Calculated properties

- CsCl-type potassium chloride: r2SCAN+rVV10 heat of formation -2.26 eV atom⁻¹ [observed: KCl (Fm-3m): formation enthalpy -436.75 kJ/mol (298.15 K)]
- ordered Na0.5Li0.5FeO2 [P4122]: r2SCAN+U heat of formation -1.83 eV atom⁻¹